r2SCAN molecular dynamics gives one impact of a neutral 5 eV Ar atom on graphite(0001) (incident at 45° from the normal, on a line that passes 1.47 Å from C at the top and 0.92 Å from C at the top, slab at 0 K, depths below the host's highest atom, negative above it) (remark: one trajectory, not a mean) a depth z of the projectile 1.3 fs into the simulation of -3.44 angstrom, a depth z of the projectile 15.6 fs into the simulation of -2.95 angstrom, a depth z of the projectile 28.6 fs into the simulation of -2.52 angstrom, a depth z of the projectile 44.2 fs into the simulation of -2.12 angstrom, a depth z of the projectile 49.4 fs into the simulation of -2.05 angstrom and a depth z of the projectile 62.4 fs into the simulation of -2.02 angstrom.
r2SCAN molecular dynamics gives one impact of a neutral 14.3 eV Xe atom on bare Pt(111) slab (polar angle of incidence 45°, impact parameters of 1.08 Å and 1.87 Å with respect to two first-layer Pt atoms, surface temperature 0 K, depth counted downward from the top host atom) (remark: one trajectory, not a mean) a depth z of the projectile 1.3 fs into the simulation of -4.23 angstrom, a depth z of the projectile 16.5 fs into the simulation of -3.73 angstrom, a depth z of the projectile 30.6 fs into the simulation of -3.27 angstrom, a depth z of the projectile 44.8 fs into the simulation of -2.81 angstrom, a depth z of the projectile 59 fs into the simulation of -2.35 angstrom and a depth z of the projectile 73.9 fs into the simulation of -1.93 angstrom.
r2SCAN molecular dynamics gives one impact of a neutral 25 eV He atom on bare W(100) (incident along the normal, on a line that passes 0.35 Å from W 1.5 Å below the top and 1.87 Å from W 3.1 Å below the top, slab at 0 K, depths below the host's highest atom, negative above it) (remark: one trajectory, not a mean) a depth z of the projectile 0.4 fs into the simulation of -2.77 angstrom, a depth z of the projectile 2.3 fs into the simulation of -2.12 angstrom, a depth z of the projectile 4.1 fs into the simulation of -1.47 angstrom, a depth z of the projectile 6.1 fs into the simulation of -0.82 angstrom, a depth z of the projectile 8.1 fs into the simulation of -0.18 angstrom and a depth z of the projectile 10.2 fs into the simulation of 0.46 angstrom.
r2SCAN molecular dynamics predicts that one impact of a neutral 5 eV H atom on MoS$_{2}$ in the monolayer limit (0° off-normal, 0 K slab, initial line of flight 1.44 and 1.89 Å from two S atoms of the top layer, depth z positive into the slab from the outermost host atom) (remark: one trajectory, not a mean) has a depth z of the projectile 0.3 fs into the simulation of -2.66 angstrom, a depth z of the projectile 2.3 fs into the simulation of -2.03 angstrom, a depth z of the projectile 4.3 fs into the simulation of -1.40 angstrom, a depth z of the projectile 6.3 fs into the simulation of -0.77 angstrom, a depth z of the projectile 8.3 fs into the simulation of -0.14 angstrom and a depth z of the projectile 10.5 fs into the simulation of 0.49 angstrom.
r2SCAN molecular dynamics predicts that one impact of a neutral 35 eV Ar atom on clean ($\bar{1}$11) surface of monoclinic HfO$_{2}$ (incident along the normal, aimed at a point 0.1 Å from the middle of the widest gap between the top atoms, on a line that passes 0.30 Å from O 2.0 Å below the top and 1.78 Å from Hf 1.5 Å below the top, slab at 0 K, depths below the host's highest atom, negative above it) (remark: one trajectory, not a mean) has a depth z of the projectile 28.9 fs into the simulation of 0.78 angstrom, a depth z of the projectile 39.9 fs into the simulation of 1.27 angstrom, a depth z of the projectile 83.1 fs into the simulation of 0.35 angstrom, a depth z of the projectile 115.8 fs into the simulation of -0.93 angstrom, a depth z of the projectile 130.3 fs into the simulation of -1.56 angstrom and a depth z of the projectile 158.8 fs into the simulation of -2.83 angstrom.
r2SCAN molecular dynamics gives one impact of a neutral 25 eV H atom on bare Cu(111) (incident along the normal, aimed at a point 0.1 Å from the highest Cu atom, on a line that passes 0.10 Å from Cu at the top and 1.36 Å from Cu 2.1 Å below the top, slab at 0 K, depths below the host's highest atom, negative above it) (remark: the pseudopotentials make the closest collision's repulsion too high; one trajectory, not a mean; leaves out the loss to the electrons, which may be larger) a depth z of the projectile 0.1 fs into the simulation of -2.81 angstrom, a depth z of the projectile 1 fs into the simulation of -2.18 angstrom, a depth z of the projectile 1.9 fs into the simulation of -1.55 angstrom, a depth z of the projectile 2.8 fs into the simulation of -0.92 angstrom, a depth z of the projectile 3.4 fs into the simulation of -0.66 angstrom and a depth z of the projectile 4.4 fs into the simulation of -1.04 angstrom.
r2SCAN molecular dynamics predicts that one impact of a neutral 50 eV Ar atom on chlorine-terminated silicon (100) in the 2×1 reconstruction (one Cl at each end of every dimer) (incident along the normal, on a line that passes 0.51 Å from Cl 1.9 Å above the top and 0.27 Å from Si at the top, slab at 0 K, depths below the host's highest atom, negative above it) (remark: one trajectory, not a mean) has a depth z of the projectile 37.6 fs into the simulation of -2.22 angstrom, a depth z of the projectile 62.5 fs into the simulation of -1.67 angstrom, a depth z of the projectile 142.2 fs into the simulation of -1.64 angstrom, a depth z of the projectile 208.2 fs into the simulation of -3.15 angstrom and a depth z of the projectile 250.2 fs into the simulation of -4.25 angstrom.
r2SCAN molecular dynamics gives one impact of a neutral 25 eV Ar atom on SiO$_{2}$ (amorphous, 1.4 free OH/nm²) (incidence along the surface normal, impact parameter 0.34 Å with respect to O at 0.6 Å depth and 1.46 Å with respect to Si at 1.2 Å depth, surface temperature 0 K, depth counted downward from the top host atom) (remark: one trajectory, not a mean; a learned potential made the glass) a depth z of the projectile 1.2 fs into the simulation of -2.67 angstrom, a depth z of the projectile 7.1 fs into the simulation of -2.02 angstrom, a depth z of the projectile 13.1 fs into the simulation of -1.38 angstrom, a depth z of the projectile 19.8 fs into the simulation of -0.74 angstrom, a depth z of the projectile 21.3 fs into the simulation of -0.63 angstrom and a depth z of the projectile 32 fs into the simulation of -0.11 angstrom.
r2SCAN molecular dynamics gives one impact of a neutral 25 eV Cl atom on bare Ru(0001) (incident along the normal, aimed at a point 0.1 Å from the highest Ru atom, on a line that passes 0.10 Å from Ru at the top and 1.48 Å from Ru 2.0 Å below the top, slab at 0 K, depths below the host's highest atom, negative above it) (remark: one trajectory, not a mean) a depth z of the projectile 0.7 fs into the simulation of -3.41 angstrom, a depth z of the projectile 5.9 fs into the simulation of -2.78 angstrom, a depth z of the projectile 11 fs into the simulation of -2.15 angstrom, a depth z of the projectile 16.4 fs into the simulation of -1.53 angstrom, a depth z of the projectile 19.6 fs into the simulation of -1.32 angstrom and a depth z of the projectile 29.2 fs into the simulation of -1.70 angstrom.
r2SCAN molecular dynamics predicts that one impact of a neutral 25 eV Ar atom on clean Si$_{0.5}$Ge$_{0.5}$(100)-p(2×2) surface with buckled dimers (incident along the normal, aimed at a point 0.1 Å from the highest atom, which is Ge, on a line that passes 0.09 Å from Ge at the top and 1.84 Å from Ge 1.7 Å below the top, slab at 0 K, depths below the host's highest atom, negative above it) (remark: one trajectory, not a mean) has a depth z of the projectile 1.2 fs into the simulation of -3.87 angstrom, a depth z of the projectile 7.1 fs into the simulation of -3.22 angstrom, a depth z of the projectile 13.1 fs into the simulation of -2.57 angstrom, a depth z of the projectile 19.2 fs into the simulation of -1.93 angstrom, a depth z of the projectile 26.6 fs into the simulation of -1.34 angstrom and a depth z of the projectile 31.3 fs into the simulation of -1.27 angstrom.
r2SCAN molecular dynamics predicts that one impact of a neutral 25 eV Ne atom on GaN(0001), with three Cl for every four top Ga atoms (incidence along the surface normal, impact parameter 1.42 Å with respect to Cl at height 1.8 Å and 0.16 Å with respect to Ga at depth 0.1 Å, surface temperature 0 K, depth counted downward from the top host atom) (remark: one trajectory, not a mean) has a depth z of the projectile 0.8 fs into the simulation of -4.72 angstrom, a depth z of the projectile 5 fs into the simulation of -4.07 angstrom, a depth z of the projectile 9.3 fs into the simulation of -3.42 angstrom, a depth z of the projectile 13.7 fs into the simulation of -2.78 angstrom, a depth z of the projectile 18.5 fs into the simulation of -2.15 angstrom and a depth z of the projectile 23.5 fs into the simulation of -1.56 angstrom.
r2SCAN molecular dynamics gives one impact of a neutral 5 eV H atom on bare Mo(110) slab (θ = 0° from the surface normal, impact parameter b = 0.87 Å (Mo, top layer) and 0.84 Å (Mo, depth 2.1 Å), T$_{slab}$ = 0 K, depth = 0 at the topmost host atom, negative above) (remark: one trajectory, not a mean; leaves out the loss to the electrons, which may be larger) a depth z of the projectile 9.5 fs into the simulation of -0.32 angstrom, a depth z of the projectile 11.5 fs into the simulation of -0.25 angstrom, a depth z of the projectile 17.2 fs into the simulation of -0.79 angstrom, a depth z of the projectile 22.3 fs into the simulation of -1.97 angstrom, a depth z of the projectile 28 fs into the simulation of -2.88 angstrom and a depth z of the projectile 34.1 fs into the simulation of -3.48 angstrom.